Calculated properties

When the (Li_{Ga} + In_{Ga}) complex in GaN (charge -1, spin 1/2, about Cs symmetry, nucleus: Ga with 4 N at 1.93 to 1.96 Å, 1.94 Å from the atom with the most spin, mean of 2 alike) is calculated with HSE06 (remark: the isotropic part lacks core polarization), the A_iso(⁶⁹Ga) is -92.8 MHz and the Ga-69 dipolar hyperfine constant A_dip (A∥ = A_iso + 2A_dip) is -0.57 MHz.